Relaxed structures from a DFT study of Au on Si's site next to Sn on Si's site in Si (Fd-3m)

They can include metastable forms, forms that only their symmetry keeps from distorting, and reference structures, such as a clean host or a free molecule. Many lattices were held, and may come from another functional. Learned potentials proposed many of the starting structures, and made any amorphous part.

A supercell with the defect (1 Au, 214 Si and 1 Sn atoms, net moment 1 μB), relaxed in HSE06:
216
Lattice="16.3327 0 0 0 0 16.3327 0 -16.3327 0" pbc="T T T"
Si 0.685 -15.652 0.684
Si 11.578 -15.657 0.673
Si 6.14 -15.648 0.68
Si 3.411 -12.922 0.676
Si 8.852 -12.93 0.676
Si 14.294 -12.94 0.675
Si 0.682 -10.203 0.68
Si 6.126 -10.206 0.682
Si 11.569 -10.213 0.679
Si 3.4 -7.478 0.69
Si 8.844 -7.487 0.683
Si 14.286 -7.499 0.691
Si 0.68 -4.766 0.688
Si 6.119 -4.761 0.688
Si 11.561 -4.771 0.689
Si 3.405 -2.041 0.685
Si 8.85 -2.044 0.677
Si 14.291 -2.046 0.686
Si 4.774 -14.285 2.033
Si 10.216 -14.292 2.031
Si 15.654 -14.293 2.043
Si 2.05 -11.55 2.027
Si 7.49 -11.568 2.038
Si 12.933 -11.574 2.034
Si 4.765 -8.84 2.042
Si 10.208 -8.849 2.041
Si 15.653 -8.845 2.045
Si 7.482 -6.123 2.044
Si 12.929 -6.129 2.045
Si 10.201 -3.406 2.043
Si 15.654 -3.402 2.048
Si 2.045 -0.68 2.045
Si 7.497 -0.677 2.03
Si 12.932 -0.681 2.044
Si 2.043 -6.116 2.055
Si 4.76 -3.4 2.051
Si 14.298 -15.66 3.41
Si 3.411 -15.639 3.391
Si 8.848 -15.646 3.387
Si 0.685 -12.9 3.371
Si 6.127 -12.923 3.4
Si 11.572 -12.931 3.393
Si 3.405 -10.196 3.401
Si 8.846 -10.206 3.402
Si 14.288 -10.203 3.392
Si 0.679 -7.479 3.409
Si 6.12 -7.478 3.407
Si 11.563 -7.484 3.404
Si 8.837 -4.761 3.408
Si 14.289 -4.763 3.405
Si 3.392 -4.748 3.423
Si 0.681 -2.038 3.409
Si 6.139 -2.035 3.388
Si 11.562 -2.042 3.396
Si 2.053 -14.242 4.716
Si 15.658 -11.551 4.741
Si 4.788 -0.665 4.738
Si 10.191 -0.683 4.744
Si 7.495 -14.285 4.754
Si 12.931 -14.291 4.756
Si 4.769 -11.554 4.759
Si 10.212 -11.569 4.756
Si 2.042 -8.838 4.766
Si 7.485 -8.839 4.761
Si 12.929 -8.847 4.758
Si 4.757 -6.116 4.77
Si 10.201 -6.123 4.765
Si 15.649 -6.117 4.773
Si 2.037 -3.377 4.792
Si 7.475 -3.399 4.768
Si 12.92 -3.405 4.756
Si 15.666 -0.68 4.78
Si 0.714 -15.593 6.064
Si 6.136 -15.639 6.115
Si 11.541 -15.649 6.094
Si 3.413 -12.916 6.115
Si 8.85 -12.923 6.118
Si 14.291 -12.902 6.093
Si 0.682 -10.204 6.121
Si 6.126 -10.195 6.123
Si 11.565 -10.205 6.12
Si 3.396 -7.475 6.131
Si 8.839 -7.48 6.126
Si 14.287 -7.488 6.125
Si 6.106 -4.75 6.135
Si 11.565 -4.766 6.126
Si 14.289 -2.056 6.126
Si 3.418 -1.991 6.112
Si 8.844 -2.041 6.123
Si 0.667 -4.744 6.151
Si 15.674 -14.248 7.425
Si 12.886 -0.694 7.435
Si 2.119 -0.515 7.423
Si 10.203 -14.291 7.478
Si 4.815 -14.239 7.474
Si 2.049 -11.563 7.48
Si 12.931 -11.564 7.477
Si 7.501 -11.55 7.477
Si 10.195 -8.853 7.48
Si 4.761 -8.838 7.485
Si 15.65 -8.849 7.484
Si 12.888 -6.167 7.485
Si 2.03 -6.116 7.496
Si 7.474 -6.117 7.485
Si 15.545 -3.472 7.529
Si 4.738 -3.378 7.49
Si 10.202 -3.406 7.485
Si 7.482 -0.679 7.481
Au 0.919 -2.173 8.596
Si 14.229 -15.584 8.691
Si 8.844 -15.653 8.843
Si 3.472 -15.585 8.818
Si 0.686 -12.921 8.842
Si 6.158 -12.898 8.843
Si 11.566 -12.927 8.834
Si 3.406 -10.204 8.845
Si 8.847 -10.203 8.845
Si 14.289 -10.208 8.846
Si 6.119 -7.48 8.848
Si 8.839 -4.766 8.848
Si 6.121 -2.038 8.847
Si 11.563 -2.047 8.847
Si 0.675 -7.49 8.851
Si 11.543 -7.513 8.851
Si 14.23 -4.834 8.86
Si 3.377 -4.744 8.858
Si 7.485 -14.292 10.205
Si 12.932 -14.293 10.193
Si 2.104 -14.246 10.187
Si 10.205 -11.571 10.205
Si 15.658 -11.566 10.203
Si 4.786 -11.549 10.203
Si 12.922 -8.857 10.21
Si 2.042 -8.849 10.209
Si 7.482 -8.845 10.207
Si 4.756 -6.117 10.212
Si 10.182 -6.148 10.207
Si 15.639 -6.148 10.22
Si 12.869 -3.467 10.208
Si 7.481 -3.403 10.207
Si 4.752 -0.678 10.196
Si 10.202 -0.687 10.204
Sn 15.666 -0.727 10.191
Si 2.005 -3.465 10.307
Si 6.121 -15.658 11.564
Si 11.581 -15.67 11.555
Si 0.837 -15.586 11.628
Si 3.434 -12.9 11.57
Si 8.854 -12.941 11.565
Si 14.306 -12.942 11.553
Si 0.682 -10.209 11.572
Si 6.135 -10.202 11.572
Si 11.57 -10.221 11.57
Si 3.403 -7.489 11.573
Si 8.835 -7.499 11.575
Si 14.282 -7.504 11.578
Si 0.667 -4.828 11.623
Si 6.123 -4.763 11.572
Si 11.527 -4.802 11.581
Si 3.403 -2.052 11.57
Si 8.842 -2.046 11.57
Si 14.208 -2.208 11.651
Si 4.771 -14.291 12.928
Si 10.221 -14.302 12.922
Si 15.667 -14.294 12.926
Si 2.049 -11.565 12.93
Si 7.495 -11.574 12.926
Si 12.937 -11.586 12.923
Si 10.208 -8.856 12.929
Si 15.649 -8.858 12.939
Si 4.769 -8.848 12.932
Si 7.482 -6.129 12.932
Si 12.923 -6.138 12.936
Si 4.771 -3.403 12.939
Si 10.195 -3.412 12.935
Si 7.485 -0.682 12.929
Si 12.922 -0.699 12.939
Si 2.043 -6.163 12.967
Si 15.653 -3.466 12.989
Si 2.093 -0.693 12.973
Si 8.854 -15.657 14.285
Si 14.307 -15.669 14.279
Si 3.434 -15.649 14.318
Si 0.692 -12.928 14.294
Si 6.133 -12.931 14.288
Si 11.575 -12.94 14.286
Si 3.405 -10.205 14.295
Si 8.849 -10.212 14.291
Si 14.291 -10.223 14.291
Si 0.676 -7.51 14.315
Si 6.122 -7.484 14.296
Si 11.565 -7.498 14.295
Si 3.402 -4.766 14.294
Si 8.838 -4.769 14.298
Si 14.279 -4.801 14.331
Si 11.559 -2.056 14.301
Si 0.681 -2.046 14.297
Si 6.131 -2.042 14.298
Si 7.496 -14.292 15.646
Si 12.94 -14.301 15.639
Si 4.772 -11.567 15.646
Si 10.213 -11.574 15.648
Si 2.049 -14.291 15.656
Si 15.656 -11.573 15.656
Si 2.047 -8.851 15.665
Si 12.931 -8.858 15.651
Si 7.486 -8.849 15.652
Si 4.762 -6.123 15.659
Si 10.206 -6.13 15.653
Si 15.653 -6.147 15.677
Si 2.043 -3.406 15.658
Si 7.484 -3.408 15.66
Si 12.924 -3.412 15.666
Si 4.782 -0.683 15.67
Si 10.208 -0.683 15.653
Si 15.658 -0.686 15.66

A supercell with the defect (1 Au, 214 Si and 1 Sn atoms, net moment 3 μB), relaxed in HSE06:
216
Lattice="16.3327 0 0 0 0 16.3327 0 -16.3327 0" pbc="T T T"
Si 0.682 -15.651 0.683
Si 11.568 -15.652 0.679
Si 6.133 -15.65 0.688
Si 3.405 -12.928 0.684
Si 8.847 -12.929 0.68
Si 14.29 -12.93 0.68
Si 0.684 -10.205 0.685
Si 6.125 -10.208 0.682
Si 11.568 -10.209 0.679
Si 3.404 -7.486 0.683
Si 8.846 -7.487 0.681
Si 14.288 -7.494 0.686
Si 0.681 -4.766 0.683
Si 6.123 -4.765 0.683
Si 11.566 -4.767 0.682
Si 3.404 -2.043 0.684
Si 8.841 -2.042 0.686
Si 14.289 -2.043 0.682
Si 4.765 -14.29 2.043
Si 10.208 -14.29 2.039
Si 15.652 -14.289 2.04
Si 2.045 -11.564 2.039
Si 7.486 -11.569 2.041
Si 12.928 -11.569 2.039
Si 15.651 -8.851 2.037
Si 4.764 -8.847 2.043
Si 10.208 -8.847 2.041
Si 2.044 -6.124 2.042
Si 7.485 -6.126 2.042
Si 12.928 -6.127 2.04
Si 4.764 -3.404 2.043
Si 10.202 -3.407 2.038
Si 15.652 -3.404 2.041
Si 2.043 -0.68 2.041
Si 7.488 -0.681 2.039
Si 12.929 -0.68 2.039
Si 3.404 -15.652 3.402
Si 14.29 -15.651 3.4
Si 8.839 -15.65 3.395
Si 0.681 -12.921 3.394
Si 6.123 -12.929 3.404
Si 11.567 -12.929 3.4
Si 3.404 -10.208 3.404
Si 8.846 -10.208 3.402
Si 14.288 -10.203 3.395
Si 0.684 -7.499 3.39
Si 6.123 -7.485 3.404
Si 11.567 -7.486 3.403
Si 3.401 -4.762 3.406
Si 8.844 -4.765 3.404
Si 14.29 -4.767 3.399
Si 0.681 -2.043 3.4
Si 6.134 -2.043 3.393
Si 11.557 -2.04 3.392
Si 15.654 -11.553 4.747
Si 15.65 -6.147 4.74
Si 12.915 -3.407 4.747
Si 4.782 -0.681 4.745
Si 10.191 -0.681 4.748
Si 2.043 -14.279 4.751
Si 7.485 -14.29 4.762
Si 12.928 -14.289 4.759
Si 4.764 -11.568 4.763
Si 10.207 -11.569 4.761
Si 2.044 -8.846 4.763
Si 7.485 -8.847 4.763
Si 12.928 -8.847 4.761
Si 4.762 -6.123 4.765
Si 10.206 -6.125 4.763
Si 2.039 -3.401 4.764
Si 7.484 -3.404 4.763
Si 15.653 -0.681 4.758
Si 6.125 -15.652 6.123
Si 0.675 -15.637 6.108
Si 11.543 -15.65 6.1
Si 3.402 -12.93 6.125
Si 8.844 -12.928 6.122
Si 14.289 -12.905 6.1
Si 0.681 -10.206 6.122
Si 6.123 -10.208 6.123
Si 11.565 -10.206 6.122
Si 3.401 -7.483 6.127
Si 8.845 -7.486 6.123
Si 14.289 -7.489 6.122
Si 0.677 -4.79 6.099
Si 6.122 -4.762 6.127
Si 11.566 -4.765 6.125
Si 3.423 -2.04 6.104
Si 8.844 -2.043 6.123
Si 14.271 -2.037 6.103
Si 15.582 -3.48 7.402
Si 2.113 -0.615 7.415
Si 4.777 -14.279 7.484
Si 10.202 -14.288 7.482
Si 15.652 -14.254 7.451
Si 2.042 -11.566 7.485
Si 7.488 -11.564 7.483
Si 12.927 -11.563 7.482
Si 4.764 -8.846 7.483
Si 10.202 -8.85 7.483
Si 15.652 -8.847 7.484
Si 2.039 -6.123 7.488
Si 7.485 -6.124 7.483
Si 12.916 -6.139 7.483
Si 4.763 -3.4 7.488
Si 10.206 -3.403 7.485
Si 7.486 -0.68 7.484
Si 12.893 -0.68 7.45
Si 14.19 -15.55 8.735
Au 0.837 -2.21 8.691
Si 8.845 -15.651 8.845
Si 0.679 -12.924 8.848
Si 6.134 -12.921 8.847
Si 11.546 -12.908 8.843
Si 3.405 -10.206 8.847
Si 8.842 -10.205 8.843
Si 14.289 -10.206 8.845
Si 0.681 -7.488 8.846
Si 6.137 -7.499 8.844
Si 11.558 -7.496 8.847
Si 3.429 -4.789 8.85
Si 8.845 -4.766 8.847
Si 14.275 -4.781 8.848
Si 6.127 -2.043 8.847
Si 11.563 -2.041 8.848
Si 3.42 -15.636 8.853
Si 2.076 -14.253 10.208
Si 7.487 -14.289 10.207
Si 12.899 -14.26 10.204
Si 4.78 -11.553 10.206
Si 10.196 -11.556 10.209
Si 15.653 -11.563 10.207
Si 7.49 -8.851 10.209
Si 2.043 -8.847 10.208
Si 12.929 -8.847 10.207
Si 4.787 -6.147 10.21
Si 10.194 -6.14 10.207
Si 15.655 -6.126 10.205
Si 7.487 -3.404 10.208
Si 12.896 -3.437 10.206
Si 4.769 -0.681 10.207
Si 10.203 -0.68 10.207
Sn 15.645 -0.67 10.215
Si 2.126 -3.48 10.279
Si 6.127 -15.651 11.57
Si 11.569 -15.657 11.565
Si 3.428 -12.905 11.572
Si 8.848 -12.93 11.57
Si 14.295 -12.93 11.565
Si 0.682 -10.206 11.571
Si 6.133 -10.203 11.572
Si 11.569 -10.208 11.569
Si 3.405 -7.489 11.571
Si 8.842 -7.494 11.572
Si 14.292 -7.486 11.568
Si 0.679 -4.781 11.585
Si 6.128 -4.767 11.57
Si 11.545 -4.787 11.571
Si 3.425 -2.037 11.589
Si 8.845 -2.043 11.571
Si 0.792 -15.55 11.67
Si 14.191 -2.152 11.669
Si 4.769 -14.289 12.932
Si 10.211 -14.293 12.928
Si 2.045 -11.563 12.933
Si 7.489 -11.569 12.932
Si 12.932 -11.571 12.928
Si 4.766 -8.847 12.932
Si 10.209 -8.849 12.931
Si 15.653 -8.847 12.931
Si 2.044 -6.139 12.944
Si 7.487 -6.127 12.932
Si 12.929 -6.128 12.931
Si 4.781 -3.407 12.945
Si 10.204 -3.405 12.933
Si 7.488 -0.68 12.931
Si 15.656 -14.26 12.961
Si 15.654 -3.436 12.964
Si 2.077 -0.68 12.967
Si 12.899 -0.686 12.961
Si 8.848 -15.652 14.292
Si 14.295 -15.657 14.291
Si 3.428 -15.65 14.317
Si 0.684 -12.908 14.315
Si 6.128 -12.929 14.293
Si 11.571 -12.932 14.289
Si 3.405 -10.206 14.295
Si 8.848 -10.209 14.292
Si 14.291 -10.208 14.291
Si 0.681 -7.497 14.302
Si 6.124 -7.486 14.293
Si 11.568 -7.489 14.292
Si 3.403 -4.765 14.294
Si 8.846 -4.767 14.294
Si 14.289 -4.787 14.315
Si 0.679 -2.04 14.297
Si 6.136 -2.04 14.302
Si 11.546 -2.044 14.315
Si 12.932 -14.293 15.649
Si 2.045 -14.288 15.658
Si 7.488 -14.29 15.652
Si 4.766 -11.569 15.653
Si 10.209 -11.57 15.651
Si 15.651 -11.556 15.665
Si 2.045 -8.849 15.658
Si 7.487 -8.847 15.652
Si 12.929 -8.849 15.651
Si 4.764 -6.125 15.654
Si 10.208 -6.127 15.652
Si 15.654 -6.14 15.667
Si 2.043 -3.403 15.654
Si 7.49 -3.407 15.658
Si 12.927 -3.405 15.656
Si 4.78 -0.681 15.669
Si 10.195 -0.681 15.665
Si 15.653 -0.68 15.657
